DFT results

Q: What does DFT (PBEsol) give for Ba₂Sb (I4/mmm) (remark: doubtful)?
A: The density of states within about 0.4 eV of the Fermi energy is 0.745 states/eV per atom.

Task: estimate the DFT-LDA result for V3Cr4W5 (Imm2).
Answer: density of states within about 0.4 eV of the Fermi energy 0.588 states/eV per atom

Task: estimate the DFT (PBEsol) result for HfV₃Si₂C₆ (P3m1).
Answer: density of states within about 0.4 eV of the Fermi energy 0.516 states/eV per atom, G_Hill 55.95 GPa, Young's modulus E in the Hill approximation 153.5 GPa, c11 332.6 GPa, c12 131.9 GPa and c13 134.4 GPa

Task: estimate the optB86b-vdW result for HfVS₂Se₂ (P2/m).
Answer: density of states within about 0.4 eV of the Fermi energy 0.545 states/eV per atom, spin polarisation near the Fermi level 70.34 % and largest single-site spin moment (m_max) 1.129 μB